Simulation summary

When Zr on the Ga site in wurtzite GaN (charge +1, no free-carrier scattering, 1e20 defects/cm³, 300 K, relaxation-time approximation) is calculated with r2SCAN + T-matrix and Boltzmann transport (remark: this method missed its lab check on dopants that give free carriers; the defect's scattering is probably a little low), the phonon frequency f_50 at 50% of the accumulated κ_ph is 2.7 THz and the Λ_ph at 50% cumulative κ_ph is 380 nm. We ran RPBE//r2SCAN+rVV10 on the reaction AsH2* + H* → AsH* + H2(g) (elimination from an adsorbed fragment; the group's H leaves with the other site's H) at a threefold atom at the trench's edge and the dimer atom that it bears (Ga-AsH2 and As-H) on otherwise bare β2(2×4)-reconstructed GaAs(001) surface (2.55 nm² cell) (remark: not checked against measurements; the path's product lies well above the lowest) and found that its ΔE to the non-interacting products (reaction energy) is 1.46 eV, its E_rxn, adsorbed final state, no desorption is 1.47 eV and its energy needed to release the adsorbed product into the gas phase is -0.01 eV. When an N atom (in C10H25HfN2O; bonded to 2 C and Hf; one of 2 alike) of the adsorbed product of the step O-Hf(NEtMe)3* + tBuOH → O-Hf(NEtMe)2(OtBu)* + HNEtMe (earlier: Hf(NEtMe)4 binds at O-H and loses NEtMe as HNEtMe) on low-cristobalite SiO₂ (101) facet terminated by single silanols at 4.9/nm² (coverage 0.61 per nm²) is calculated with PBEsol ΔSCF on r2SCAN+rVV10 geometries (remark: its lab check passed, but had no case like this; the product may have lower forms), the E_B(N 1s) (adsorbate-free surface E_vac = 0, calibrated to one experimental line) is 402.80 eV. We ran PBEsol+SOC + Boltzmann transport on the (100) surface of fcc iridium covered by an ordered hydrogen overlayer of one atom per primitive surface cell (primitive surface cell) (remark: the same calculation in r2SCAN missed its lab check; the layer's order was imposed; the layer has no moiré or disorder to scatter from) and found that its surface diffuseness 1 − p (0 = fully specular) is 0.267 and its thickness-normalized surface resistivity contribution, Δρ·t per surface, thick film is 2.05 μΩ cm nm. We ran r2SCAN+rVV10 with PBEsol's Born charges and ε∞ on Be-substituted rocksalt MgO (2 Be_Mg per 16-f.u. cell) (lowest arrangement found, stress-free, space group Cc, pseudocubic axes a ≤ b ≤ c, single domain at 0 K and fixed strain) (remark: not checked against measurements; r2SCAN+rVV10 misses the rise in permittivity seen in real (Be,Mg)O films) and found that its relative permittivity ε_r in the b direction from the D–E chord between ±1 MV/cm is 9.73, its electric-field-induced polarisation in the b direction under 1 MV/cm is 0.77 μC/cm² and its energy storage density at 1 MV/cm along b is 0.39 J/cm³. When an O vacancy near the interface of HfO2/SiO2 on Si(110) (3.5 Å into the amorphous HfO2 from interface 2, the first interface of SiO2 with HfO2, at a site bonded to 3 Hf) is calculated with HSE06 hybrid DFT (remark: one site in one model; shallow levels aren't counted; the defect moves or rebonds away from this site; a lower structure may be missing), the single stable charge state over the full range of E_F in the Si gap is 2 e. When MoO2Cl2 adsorbed on a full inhibitor layer of CF3COOH (bound by CF3COOH + OH* → C2O2F3* + H2O; 3.6 per nm²), less one molecule per cell, on amorphous Al₂O₃ surface bearing 7.2 OH groups per nm² (1.11 nm² cell) is calculated with transition-state theory on rev-vdW-DF2//r2SCAN+rVV10 (remark: not checked against measurements; one patch of a glass that a learned potential made; the slab has a lower form; with estimated vibrations), the Arrhenius E_a for molecular desorption at 400 °C is 0.90 eV, the 250 °C rate constant for desorption as the intact molecule, as log10(k/s⁻¹) is 9.8, the 400 °C rate constant for desorption as the intact molecule, as log10(k/s⁻¹) is 11.7 and the 550 °C rate constant for desorption as the intact molecule, as log10(k/s⁻¹) is 13.0. When an ordered monolayer of the thiol C8H18S (R-SH → RS* + ½ H2, R = octyl) on pristine Cu(111) (4.55 molecules per nm², 1 per cell) is calculated with rev-vdW-DF2 (remark: this kind of calculation missed its lab check; without the metal adatoms that real thiolates bind; such changes were mostly too negative), the work function shift relative to the uncoated surface is -1.07 eV.